hexagonal TiGa2 intermetallic [#191] / PBEsol (remark: doubtful) / spin polarization near the Fermi level 23.51 %
tetragonal CuZn2O3 (copper zinc oxide) [#139] / r2SCAN+D3(BJ) / spin polarization near the Fermi level -93.75 % / largest on-site spin moment 0.627 μB
Ag3Rh [P-6m2] / r2SCAN (remark: doubtful) / spin polarization near the Fermi level -39.75 % / largest on-site spin moment 0.449 μB